Computed values

DFT (PBEsol) run on Ni₃In₂Se₂ shandite finished: formation enthalpy = -0.4 eV/atom
r2SCAN meta-GGA run on trigonal Fe-Co-Ni compound Fe₈Co₃Ni [No. 164] finished: formation enthalpy = -0.1 eV/atom
r2SCAN meta-GGA run on monoclinic hafnium tantalum carbide (HfTa₃C₂) [No. 6] finished: formation enthalpy = -0.6 eV/atom
r2SCAN meta-GGA run on triclinic Ba₃GaN₃HF [No. 2] finished: formation enthalpy = -1.3 eV/atom
r2SCAN meta-GGA run on trigonal Li-Os-Rh compound Li₆Os₈Rh₇ [No. 164] finished: formation enthalpy = -0.1 eV/atom
r²SCAN+rVV10 run on ScMgAl2 [P42/mmc] finished: formation enthalpy = -0.3 eV/atom
r2SCAN meta-GGA run on tetragonal SrLu₂H₄O₂ [No. 139] finished: formation enthalpy = -1.8 eV/atom
r2SCAN meta-GGA run on rhombohedral magnesium cobalt rhodium oxide (Mg₂CoRhO₆) [No. 146] finished: formation enthalpy = -1.7 eV/atom
r2SCAN meta-GGA run on tetragonal iridium aluminum germanide (Ir₃AlGe₃) [No. 92] finished: formation enthalpy = -0.5 eV/atom
r2SCAN meta-GGA run on orthorhombic Lu₃GeS₂ [No. 71] finished: formation enthalpy = -1.8 eV/atom
r²SCAN+U run on HfTiVO6 [P42nm] finished: formation enthalpy = -3.2 eV/atom
r2SCAN meta-GGA run on monoclinic LuBO₃ [No. 15] finished: formation enthalpy = -3.3 eV/atom
r2SCAN meta-GGA run on cubic niobium fluoride (NbF₃) [No. 221] finished: formation enthalpy = -3.0 eV/atom
HSE06+D3 run on monoclinic NiAs₂S₄ [No. 14] finished: formation enthalpy = -0.2 eV/atom
r²SCAN+rVV10 run on GaPSe2S2 [C2] finished: formation enthalpy = -0.4 eV/atom
r2SCAN meta-GGA run on cubic potassium strontium tantalum oxide (KSr₃Ta₄O₁₂) [No. 204] finished: formation enthalpy = -3.1 eV/atom
r2SCAN meta-GGA run on trigonal Ta-Cr-Al compound Ta₃Cr₈Al [No. 156] finished: formation enthalpy = 0.1 eV/atom
r²SCAN+U run on WMoO6 [C2] finished: formation enthalpy = -2.0 eV/atom
r2SCAN meta-GGA run on cubic calcium copper cobalt oxide (CaCu₃Co₄O₁₂) [No. 204] finished: formation enthalpy = -1.3 eV/atom
r2SCAN meta-GGA run on monoclinic strontium bismuth cadmium oxide (Sr₂BiCdO₆) [No. 14] finished: formation enthalpy = -1.8 eV/atom
r2SCAN meta-GGA run on orthorhombic Ba-Sn compound BaSn [No. 63] finished: formation enthalpy = -0.8 eV/atom
r2SCAN meta-GGA run on hexagonal beryllium tantalum nitride (Be₂Ta₃N₄) [No. 194] finished: formation enthalpy = -1.0 eV/atom
r2SCAN meta-GGA run on SrNiAl2 [Cmcm] finished: formation enthalpy = -0.4 eV/atom
r2SCAN meta-GGA run on orthorhombic calcium titanium oxide (Ca₂TiO₃) [No. 71] finished: formation enthalpy = -3.0 eV/atom
r²SCAN+rVV10 run on tetragonal tin sulfide (SnS) [No. 92] finished: formation enthalpy = -0.5 eV/atom [experiment: SnS (Pnma): formation enthalpy = -100 kJ/mol (298 K)]
r2SCAN meta-GGA run on orthorhombic Ag₂AuPSe₄ [No. 31] finished: formation enthalpy = -0.1 eV/atom
r2SCAN meta-GGA run on trigonal actinium zirconium niobium oxide (AcZrNbO₆) [No. 163] finished: formation enthalpy = -3.5 eV/atom
r²SCAN+U run on monoclinic manganese palladium fluoride (MnPd₂F₆) [No. 12] finished: formation enthalpy = -1.9 eV/atom
r2SCAN meta-GGA run on cubic hafnium platinum antimonide (Hf₃Pt₃Sb₄) [No. 220] finished: formation enthalpy = -0.8 eV/atom
r²SCAN+U run on TaWO5 [C2/c] finished: formation enthalpy = -2.6 eV/atom
r²SCAN+rVV10 run on trigonal lithium titanium telluride (LiTi₂Te₄) [No. 164] finished: formation enthalpy = -0.9 eV/atom
r²SCAN+rVV10 run on monoclinic Sb₄O₄BrF₃ [No. 6] finished: formation enthalpy = -1.7 eV/atom